First-principles data

Ba2Bi3Sb2 [No. 12] | r2SCAN+rVV10 | color coordinate L* 79 | a* (CIELAB colour) -1 | b* 2 | C* 2
Y2Hf3Zn2 [No. 160] | r²SCAN | color coordinate L* 78 | a* (CIELAB colour) 1 | b* -1 | C* 1
TiTa5Mn4 [No. 123] | r²SCAN | color coordinate L* 80 | a* (CIELAB colour) 0.00 | b* -1 | C* 1
DyIr3B2 [No. 191] | r²SCAN | color coordinate L* 80 | a* (CIELAB colour) -3 | b* 9 | C* 10